DFT results

Compound	System	Theory	Remark	Ti-F bond length (min) [Å]	Longest Ti-F bond distance [Å]	d(Ti–O_surf) [Å]	Height along the surface normal, measured from the adsorbate-free slab's topmost heavy atom [Å]
0.25 ML O(fcc)/Ir(111)-(2×2)	Ti atom (bonded to 4 F, and to O of the surface) of intact adsorbed TiF4, surface coverage 0.98 nm⁻²	r²SCAN+rVV10	partly dissociated, with a bond stretched by over 18%; a bond of the surface opens	1.76	2.08	1.77	1.7